Simulation summary

We ran r2SCAN on hexagonal In3Co2Hf3 (#189) and found that its sizes of spin moments (with spin-orbit coupling, Co) is 1.21 μB.